Computed values

formula  symmetry  system  method  remark  vacuum work function [eV]
V₄CrMn  P4/mmm, tetragonal  (110)-oriented surface, 6.1 Å thick film  HSE12s  -  4.9
VW  Cmmm  (100) surface, 4.6 Å film  HSE06  -  3.8
HfAuAg  P4/nmm  (100) surface, 5.1 Å film  HSE06  -  3.8
Mn2Co4Ga2C  I4/mmm  (101) surface, 16.8 Å film  r2SCAN  doubtful  4.4
Y₃As₂Bi  P3̄m1, trigonal  (101̄0)-oriented surface, 14.3 Å thick film  HSE06  doubtful: this k-mesh is coarse for a metal  4.0
tantalum diarsenide (TaAs₂)  -  slab cut parallel to the (101) plane, about 10 Å thick, with germanium in place of the outermost arsenic  PBEsol  -  4.7
Ba₂YS₃  -  slab cut parallel to the (101̄0) plane, ~14 Å thick, indexed on the ordered crystal's axes, outermost Ba replaced by Sr  HSE12s+SOC  -  3.1
Y2FeGa6  Fm-3m  (111) surface, 4.9 Å film  HSE06  -  4.1
Sn3TeSe3  P21/m  (001) surface, 11.6 Å film  LDA  -  4.8
Ca₂Ir₂Ga  Immm, orthorhombic  (100)-oriented surface, 6.0 Å thick film  PBEsol  -  3.8
Pd3Ni  I4/mmm  (100) surface, 3.8 Å film  PBEsol  -  5.1
SrOs₂O₆  P3̄1m, trigonal  (101̄1)-oriented surface, 13.6 Å thick film  HSE06  doubtful  4.4
LaPdGaAl  R3m, rhombohedral  (112̄0)-oriented surface, 4.2 Å thick film  BLYP  -  3.1
Mn₅Co₆Si  Immm, orthorhombic  (001)-oriented surface, 11.9 Å thick film  HSE06  doubtful  4.3
MoIr₃Al₂  P4/mmm, tetragonal  (101)-oriented surface, 13.8 Å thick film  r2SCAN+SOC  -  4.2
CaMn₄Ge₆  I4̄2m, tetragonal  (001)-oriented surface, 4.4 Å thick film  PBEsol  -  4.4